DFT results

Within PBEsol, Zr₄Pd₂Bi₃Sb₃ (space group Fmm2) is found to have an energy of formation of -0.49 eV per atom.

Within HSE06, a neutral P vacancy (site 2 of 6) in In3GaAl2P6 (space group Cm) (36-atom cell) is found to have a theoretical widest gap near the Fermi level of 1.180 eV and a theoretical gap between filled and empty levels of 0.000 eV.